Computed values

We ran r²SCAN on Pd3Ni13 [P-6m2, hexagonal] (pressure: 10 GPa) and found that its average DOS within approximately ±0.4 eV of the Fermi level is 1.165 states/eV per atom, its spin polarisation in the vicinity of the Fermi level is -75.95 % and its largest on-site spin moment is 0.835 μ_B.
We ran HISS on PuSn2 [Cmmm] and found that its average DOS within approximately ±0.4 eV of the Fermi level is 0.582 states/eV per atom and its largest on-site spin moment is 5.027 μ_B.
When TiV2AlC2 [P6_3/mmc, hexagonal] is calculated with r2SCAN+SOC, the average DOS within approximately ±0.4 eV of the Fermi level is 0.417 states/eV per atom.
When Ag2CdSnS2Se2 [Ama2, orthorhombic] is calculated with PBEsol, the average DOS within approximately ±0.4 eV of the Fermi level is 0.315 states/eV per atom and the total-energy difference E − E(ordered Fmm2) is 80.03 meV per atom.
We ran r²SCAN on V6WPd [Pmmm, orthorhombic] and found that its average DOS within approximately ±0.4 eV of the Fermi level is 0.833 states/eV per atom and its total-energy difference E − E(ordered I4/mmm) is -30.15 meV per atom.
We ran r²SCAN on V3As2 [P4/m] (remark: doubtful) and found that its average DOS within approximately ±0.4 eV of the Fermi level is 0.596 states/eV per atom, its spin polarisation in the vicinity of the Fermi level is 9.32 % and its largest on-site spin moment is 1.954 μ_B.
We ran r2SCAN+D3(BJ)-ATM on Ti3Ru3IrPt2Sn3 [Imm2, orthorhombic] ([100] axis strained uniaxially by +2.25%) (remark: doubtful: the average over energy may be far from the value at the Fermi level itself, and can even change the other way) and found that its average DOS within approximately ±0.4 eV of the Fermi level is 0.330 states/eV per atom.
We ran r2SCAN+rVV10 on CuGa4MnSe8 [R3m] and found that its average DOS within approximately ±0.4 eV of the Fermi level is 0.168 states/eV per atom, its spin polarisation in the vicinity of the Fermi level is 77.76 % and its largest on-site spin moment is 4.048 μ_B.
When Co4Au5 [I4/mmm, tetragonal] (antiferromagnetic order between adjacent (001) planes) is calculated with PBEsol, the average DOS within approximately ±0.4 eV of the Fermi level is 1.394 states/eV per atom, the largest on-site spin moment is 1.666 μ_B and the energy difference ΔE relative to the calculation started from ferromagnetic (FM) order is 193.1 meV per Co atom.
We ran HSE06 on HfRhSn [Pnma, orthorhombic] and found that its average DOS within approximately ±0.4 eV of the Fermi level is 0.450 states/eV per atom.
When Nb2Mo3Se10 [Cm, monoclinic] ((001) plane strained biaxially by -3.6%) is calculated with GFN1-xTB (tight binding) (remark: doubtful: it relaxed to a cell whose proportions differ from the given one's by over 8%), the average DOS within approximately ±0.4 eV of the Fermi level is 0.592 states/eV per atom, the energy relative to the unstrained structure is 22.24 meV per atom and the average of the two in-plane principal stresses (tension taken as positive) is -6.052 GPa.
When Mn3Al2B2 [Cmmm, orthorhombic] (non-spin-polarized) is calculated with r²SCAN, the average DOS within approximately ±0.4 eV of the Fermi level is 0.795 states/eV per atom and the energy difference ΔE with respect to the ferromagnetically initialised state is 258.6 meV per Mn atom.
We ran r²SCAN on ordered Mg2PdGa0.5Al0.5 [P-6, hexagonal] (remark: doubtful: the k-mesh, or the interpolation on it, may be too coarse) and found that its average DOS within approximately ±0.4 eV of the Fermi level is 0.270 states/eV per atom.
When La5ZnPb3 [P6_3/mcm, hexagonal] ((0001) plane strained biaxially by +1.6%) is calculated with r2SCAN+rVV10, the average DOS within approximately ±0.4 eV of the Fermi level is 1.015 states/eV per atom, the energy relative to the unstrained structure is 5.813 meV per atom and the average of the two in-plane principal stresses (tension taken as positive) is 1.792 GPa.
When Sr9Cd4Bi9 [Pbam] is calculated with WC, the average DOS within approximately ±0.4 eV of the Fermi level is 0.291 states/eV per atom.
When VRh [Pmma, orthorhombic] is calculated with HSEsol, the average DOS within approximately ±0.4 eV of the Fermi level is 0.702 states/eV per atom.
We ran GAM on ordered Ba1.5Sr1.5Sn0.5Ge1.5Pb [C2, monoclinic] and found that its average DOS within approximately ±0.4 eV of the Fermi level is 0.639 states/eV per atom.
When NbW3Se5Te3 [P3m1] is calculated with r2SCAN+D3(BJ), the average DOS within approximately ±0.4 eV of the Fermi level is 0.241 states/eV per atom.
When Hf3CN2 [C2/m, monoclinic] is calculated with PBEsol, the average DOS within approximately ±0.4 eV of the Fermi level is 0.258 states/eV per atom and the configurational energy relative to the ordered C2/m structure containing 50% unlike pairs is 9.500 meV per atom.
When Ta7Co6 mu phase is calculated with LDA (VWN), the average DOS within approximately ±0.4 eV of the Fermi level is 1.055 states/eV per atom.
When Ru2Ir9Co [P4/mmm] (at 4.5 GPa) is calculated with r²SCAN, the average DOS within approximately ±0.4 eV of the Fermi level is 0.909 states/eV per atom, the spin polarisation in the vicinity of the Fermi level is -2.40 % and the largest on-site spin moment is 1.949 μ_B.
We ran r²SCAN on HfCuSn [Pnma, orthorhombic] and found that its average DOS within approximately ±0.4 eV of the Fermi level is 0.373 states/eV per atom.
When Hf3Sn2Se7Te3 [P3m1, trigonal] is calculated with vdW-DF-C09, the average DOS within approximately ±0.4 eV of the Fermi level is 0.195 states/eV per atom.
When BaMg6Cu2Au2 [Amm2] is calculated with r²SCAN, the average DOS within approximately ±0.4 eV of the Fermi level is 0.505 states/eV per atom.